Computed values

According to PBE, MnPtTe2 (P-3m1) has a cell volume per atom of 22.3 A^3/atom.
According to PBE, a neutral zirconium antisite on the titanium site (site 2 of 2) in HfO8Ti2Zr (Cmm2, orthorhombic) (calculated in a cell of 24 atoms) has a mean outward relaxation of the nearest neighbours around the defect of 0.091 Å and a largest displacement magnitude among host-lattice atoms of 0.130 Å.
According to LDA, Ge2S2Sc2Se3 (P-3m1, trigonal) has a m_e* of 0.29 mₑ.
At the LDA level, Ag4AsSbSr (R3m, rhombohedral) shows a D(E) averaged from about 0.4 eV below to about 0.4 eV above E_F of 0.147 states/eV per atom.
At the PBEsol level, Al5As4InSb2 (C222, orthorhombic) shows a formation enthalpy of -0.26 eV atom⁻¹.
According to LDA+SOC, a lanthanum-for-yttrium substitution in B2C2Y (P4/mbm, tetragonal) (1/8 substitution) has an energy of substitution of 0.51 eV.
Experimentally, Al (Fm-3m) has a mean surface energy of 0.98 J/m². At the PBE+D3 level, dhcp aluminum(0001) (11.6 Å slab) shows a surface energy γ of 1.07 J m-2.
At the r2SCAN level, BIn2Sb3(100) (Imm2, orthorhombic) (6.3 Å slab) shows an E_vac − E_CBM of 4.49 eV.